Computed values

crystal, functional, remark, log10 of the high-pressure rate constant in s⁻¹ (200 °C), log10 of the high-pressure rate constant in s⁻¹ (300 °C), log10 of the high-pressure rate constant in s⁻¹ (400 °C)
gas-phase reaction InCl2(NHtBu) → InCl2(NH2) + Me2C=CH2, transition-state theory on CCSD(T)//PBE0-D3(BJ), not checked against measurements, -16.4, -11.2, -7.5
gas-phase reaction SeH(NiPr2) → SeH(NHiPr) + propene, transition-state theory on ωB97M(2)//PBE0-D3(BJ), not checked against measurements, -16.5, -11.2, -7.5
gas-phase reaction BiH2(NiPr2) → BiH + HNiPr2, transition-state theory on ωB97M-V//PBE0-D3(BJ), not checked against measurements; the products need a change of spin, -2.0, 0.6, 2.5
the gas-phase reaction SnCl3(NHtBu) → SnCl3(NH2) + Me2C=CH2, transition-state theory on CCSD(T)//PBE0-D3(BJ), not checked against measurements, -16.4, -11.1, -7.3
gas-phase reaction BMe2(NHiPr) → BHMe2 + HN=CMe2, transition-state theory on PBE0-D3(BJ), not checked against measurements; the saddle lies below the separated products, -11.0, -6.7, -3.7
gas-phase reaction AsH2(OEt) → AsH2(OH) + C2H4, transition-state theory on ωB97M(2)//PBE0-D3(BJ), not checked against measurements, -15.4, -10.2, -6.6
gas-phase reaction Ti(iPr)Cl3 → TiHCl3 + propene, transition-state theory on CCSD(T)//PBE0-D3(BJ), not checked against measurements; the saddle lies below the separated products, -2.5, 0.2, 2.1
the gas-phase reaction ZnH(OtBu) → Zn + tBuOH, transition-state theory on r2SCAN-D4//PBE0-D3(BJ), not checked against measurements, -13.6, -8.8, -5.3